Calculated properties

Formula	Symmetry	Case	Theory	Remark	Onset of strong absorption (10 per μm) [eV]	Reflectance at 589 nm [%]	Refractive index at 589 nm	Extinction coefficient at 589 nm	Refractive index at 193 nm	Extinction coefficient at 193 nm
Pb2BiScBa2O9	Cmmm, no. 65	-	DFT-PBEsol	-	2.286	26.15	3.053	0.331	1.970	1.516
Be4MgTe5	I-4m2	on the lattice of Be4CdTe5	hybrid DFT (HSE06)	-	4.197	20.58	2.661	0.000	2.157	3.104
TiSeS4	P2/m, no. 10	-2.4% biaxial strain in the (100) plane	r2SCAN+D3(BJ)	-	1.145	34.35	3.000	1.510	0.885	2.178
Ta2VO6	P42/mnm	+3% biaxial strain in the (001) plane, other dimensions held	hybrid DFT (HSE06)	not the ground state	1.877	22.74	2.633	0.658	2.312	1.232
TlAu2PO4	I-42m	on the lattice of KAu2PO4	DFT-PBEsol	-	1.859	28.33	3.005	0.855	2.084	1.272
Ag2PbGeO4	I222, no. 23	-	mBEEF	-	2.631	20.71	2.647	0.231	1.571	0.987
KScC2O6	R-3	-	DFT (r2SCAN)	-	5.268	7.078	1.725	0.000	1.994	0.949
Sr2CuN2O8	C2/m	-	PBEsol0	-	4.982	6.413	1.678	0.000	1.739	0.150